polar orthorhombic (Pca21) ZrO<sub>2</sub> with Nd on 6.25% of the cation sites and compensating vacancies on 1.56% of the O sites (-2% biaxially strained (001) film, disorder represented by a single Zr<sub>30</sub>Nd<sub>2</sub>O<sub>63</sub> SQS, concerted polarization flip, polar and spacer layers exchanging roles) was studied in r2SCAN+rVV10 (remark: 4f levels left out), where its cell volume per cation at the saddle point equals 33.56 Å3 and its calculated energy band gap (at the transition state) equals 3.90 eV.
ZnS:Mg (25 cat%), layered hexagonal structure with the layers fixed flat (zero external stress, random alloy modelled by one Zn<sub>36</sub>Mg<sub>12</sub>S<sub>48</sub> SQS) was studied in r2SCAN+rVV10, where its volume per cation equals 39.56 Å3 and its c-to-a ratio equals 1.398.